Calculated properties

- low-density non-crystalline InGaZnO4 (mass density 5.53 g/cm³), Zn atom (bonded to 4 O at 1.91 to 2.03 Å), defect-free, quenched sample 8: LAK on r2SCAN geometries (remark: such values missed their lab check; a learned potential made the glass) quadrupole coupling C_Q of ⁶⁷Zn -16.8 MHz
- amorphous In-Ga-Zn-O (In:Ga:Zn = 1:3:2), Zn atom (bonded to 5 O and 1 H; to 6 O without the defect; 2.04 Å from the defect) at an O vacancy holding two H (charge 0; as two H on metals; the missing O was bonded to 1 Ga and 3 Zn; nearest metals Ga at 1.8 Å, Zn at 2.0 Å, Zn at 2.2 Å, Zn at 2.2 Å and Ga at 3.0 Å): r2SCAN (remark: such values missed their lab check; a learned potential made the glass) quadrupole coupling C_Q of ⁶⁷Zn 11.8 MHz, field-gradient asymmetry η 0.44
- In-Zn-O in the amorphous phase (In:Zn at. ratio 1:3), Zn atom (bonded to 4 O; 3.45 Å from the defect) at an O vacancy holding one H (charge +1; as H on metal; the missing O was bonded to 2 In and 2 Zn; nearest metals In at 2.1 Å, Zn at 2.2 Å, In at 2.5 Å, Zn at 2.7 Å and Zn at 2.7 Å): LAK on r2SCAN geometries (remark: such values missed their lab check; a learned potential made the glass) quadrupole coupling C_Q of ⁶⁷Zn -4.4 MHz
- amorphous In-Ga-Zn oxide (In:Ga:Zn = 3:1:2), Zn atom (bonded to 4 O; 3.59 Å from the defect) at an O vacancy holding one H (charge -1; as H on metal; the missing O was bonded to 3 In; nearest metals In at 1.5 Å, In at 2.2 Å, Ga at 2.5 Å, In at 2.7 Å and In at 3.5 Å): LAK on r2SCAN geometries (remark: such values missed their lab check; a learned potential made the glass; it may ionize in a larger cell; metals trap two of the electrons, and in HSE06 such forms are almost never as stable as charge +1; includes a lasting rearrangement of the glass) quadrupole coupling C_Q of ⁶⁷Zn 15.3 MHz
- amorphous In-Ga-Zn-O (In:Ga:Zn = 1:2:1), Zn atom (bonded to 5 O; 3.71 Å from the defect) at interstitial H (charge -1; as a hydroxyl; nearest metals In at 2.5 Å, In at 2.6 Å, In at 2.6 Å, Ga at 2.9 Å and In at 3.0 Å): HSE06 on r2SCAN geometries (remark: such values missed their lab check; a learned potential made the glass; it may ionize in a larger cell; metals trap two of the electrons, and in HSE06 such forms are almost never as stable as charge +1; includes a lasting rearrangement of the glass) quadrupole coupling C_Q of ⁶⁷Zn -13.1 MHz
- amorphous In-Ga-Zn-O (In:Ga:Zn = 1:1:4), Zn atom (bonded to 4 O; 3.59 Å from the defect) at an O vacancy (charge +2; the missing O was bonded to 1 Ga and 3 Zn; nearest metals Zn at 1.8 Å, Zn at 2.3 Å, Zn at 2.3 Å, Ga at 2.3 Å and Ga at 3.2 Å): HSE06 on r2SCAN geometries (remark: such values missed their lab check; a learned potential made the glass; includes a lasting rearrangement of the glass) quadrupole coupling C_Q of ⁶⁷Zn 16.5 MHz